[transition-state theory on r2SCAN+rVV10] amorphous HfO2 bearing 6.7 fluorine atoms per square nanometer, tetrakis(ethylmethylamido)hafnium adsorbed, A = 1.19 nm² per cell (remark: not checked against measurements; crowded by its periodic images; one patch of a glass that a learned potential made; the slab has a lower form): Arrhenius parameter Ea of molecular desorption at 250 °C = 2.69 eV, log10(A_des / s⁻¹) for molecular desorption at 250 °C = 23.4, log10 k_des (k_des in s⁻¹) for desorption of the intact molecule at 150 °C = -8.6, log10 k_des (k_des in s⁻¹) for desorption of the intact molecule at 250 °C = -2.5, log10 k_des (k_des in s⁻¹) for desorption of the intact molecule at 350 °C = 1.7, log10 k_des (k_des in s⁻¹) for desorption of the intact molecule at 450 °C = 4.6
[r2SCAN+rVV10] clean TiN(100), Mo(CO)6 adsorbed on a full inhibitor layer of acetylacetone (enol) (bound by Hacac → C5H7O2* + ½ H2; 3.4 per nm²), A = 1.78 nm² per cell (remark: its electronic state is in doubt): closest O···H contact, O of the molecule to H of an inhibitor = 2.62 Å, height of the precursor Mo atom above the topmost heavy atom of the undisturbed layer = 3.9 Å, Bader charge of the adsorbate = -0.12 e
[transition-state theory on r2SCAN+rVV10] bare Cu(111), HfCl4 adsorbed on a full inhibitor layer of pinacolborane (bound by HBpin → BC6H12O2* + ½ H2; 2.7 per nm²), less one molecule per cell,, 1.48 nm² cell (remark: not checked against measurements; the inhibitors move aside, over an unknown barrier; with estimated vibrations): Arrhenius parameter Ea of molecular desorption at 250 °C = 1.56 eV, log10(A_des / s⁻¹) for molecular desorption at 250 °C = 16.8, log10 k_des (k_des in s⁻¹) for desorption of the intact molecule at 150 °C = -1.8, log10 k_des (k_des in s⁻¹) for desorption of the intact molecule at 250 °C = 1.8, log10 k_des (k_des in s⁻¹) for desorption of the intact molecule at 350 °C = 4.2
[transition-state theory on ωB97M-V//r2SCAN+rVV10] methylated amorphous SiO2 (a model of SiOCH), with 2.8 Si-CH3 and 1.4 OH per nm², carrying the product of O-H* + Mo(C6H6)2 → O-Mo(C6H6)(C6H6·H)*, reaction Mo(C6H6)(C6H6·H)* + H2 → MoH(C6H6)* + C6H6·H2, 1.45 nm² cell, gas at 10 Pa (remark: not checked against measurements; a lower path may exist; one patch of a glass that a learned potential made; the slab may have a lower form; with estimated vibrations): log10(r_net / s⁻¹) per site at 150 °C, competing reactions neglected = -11.1, log10(r_net / s⁻¹) per site at 250 °C, competing reactions neglected = -8.5, log10(r_net / s⁻¹) per site at 350 °C, competing reactions neglected = -6.8, log10(r_net / s⁻¹) per site at 450 °C, competing reactions neglected = -5.5
[r2SCAN+rVV10] bare Ru(0001), reaction [C6H6N]* + CoCp2 → C5H5* + [C6H6N]Co(C5H5)* (CoCp2 = bis(cyclopentadienyl)cobalt) at a full inhibitor layer of aniline (bound by aniline → C6H6N* + ½ H2; 1.9 per nm²), 1.57 nm² cell: transition-state Co–N distance (reacting atoms) = 1.89 Å, rTS(Co–C), shortest of 5 reacting contacts = 2.59 Å, longest of the 5 reacting Co–C distances at the transition state = 4.64 Å, transition-state C–Ru distance (reacting atoms) = 2.38 Å
[r2SCAN+rVV10] bare tungsten(110), reaction Hf(NMe2)4 → C8H23HfN4* + H* (by C-H scission; Hf(NMe2)4 = tetrakis(dimethylamido)hafnium) at a full inhibitor layer of pinacolborane (bound by HBpin → BC6H12O2* + ½ H2; 2.7 per nm²), less one molecule per cell,, A = 1.48 nm² per cell: Bader charge of the reacting W atom at the transition state = 0.24 e, Bader charge of the reacting C atom at the transition state = 0.24 e, Bader charge of the reacting H atom at the transition state = -0.18 e